DFT results

ωB97M-V/SMD//B3LYP-D4 with no outer waters gives aqueous [MoO3(C2H2O3)]²⁻ (distorted trigonal bipyramidal, singlet, ligand bound by 1 alcohol O and 1 carboxyl O; ligand, in any protonation state: glycolate) a Wiberg bond order from Mo to the ligand's alcohol O of 0.62, a WBI(Mo–O_carboxyl) of 0.22, a WBI_min(Mo–O_oxo) of 1.45 and a highest Wiberg bond index between molybdenum and an oxo oxygen of 1.48.